First-principles data

At the PET-OMAD-S (machine-learned potential) level, InAl4As3Bi2 in Imm2 shows a mean atomic volume of 27.3 Å3/atom.
According to DFT-PBEsol, Ag2CdSiTe4 in I-42m has a mean atomic volume of 30.5 Å3/atom.
At the N12-SX level, tetragonal HfTe in I41md, no. 109 shows a mean atomic volume of 23.1 Å3/atom.
According to DFT-PBEsol, tetragonal B2Co2NSr in I4/mmm, no. 139 (5 GPa) has a mean atomic volume of 10.5 Å3/atom.